Calculated properties

| Formula | Symmetry | Method | Result |
|---|---|---|---|
| tetragonal Cs2F4Pd | P4/mmm, no. 123 | r2SCAN meta-GGA | me* (∥ ab) 3.8 m₀; effective mass of electrons along the crystallographic c axis 31 m₀ |
| Li2EuGeSeS3 | Cm | r2SCAN meta-GGA | me* at 7° from a 0.41 m₀; electron mass transverse to that direction 0.52 m₀ |